(2×1)-reconstructed Ge(100) surface with each dimer atom capped by a single F, etch step (*Ge)2GeF2 + H2O(g) → (*Ge)GeF2(OH) + *GeH (H2O breaking the Ge-Ge back bond; once the site has reacted with 1 F2), in-plane cell area of 1.28 nm² / transition-state theory on RPBE//r2SCAN+rVV10 (remark: r2SCAN+rVV10 missed its lab check on barriers) / log10 of the reaction rate per free site in s⁻¹ from the gas phase at 1 Torr and 25 °C: -16.4 / log10 of the reaction rate per free site in s⁻¹ from the gas phase at 1 Torr and 250 °C: -8.5 / log10 of the reaction rate per free site in s⁻¹ from the gas phase at 1 Torr and 600 °C: -4.2
bare rutile GeO2(110), etch step CH3F(g) → CH3 (on 1 O) + F (on 1 Ge) (CH3F breaking its C-F bond), 1.07 nm² cell / transition-state theory on rev-vdW-DF2//r2SCAN+rVV10 (remark: not checked against measurements; sensitive to the slab's thickness) / log10 of the reaction rate per free site in s⁻¹ from the gas phase at 1 Torr and 25 °C: -11.4 / log10 of the reaction rate per free site in s⁻¹ from the gas phase at 1 Torr and 250 °C: -5.6 / log10 of the reaction rate per free site in s⁻¹ from the gas phase at 1 Torr and 600 °C: -2.2 / log₁₀[k(25 °C)/s⁻¹] for reaction from the adsorbed complex: -10.9 / log₁₀[k(250 °C)/s⁻¹] for reaction from the adsorbed complex: -0.8 / log₁₀[k(600 °C)/s⁻¹] for reaction from the adsorbed complex: 4.7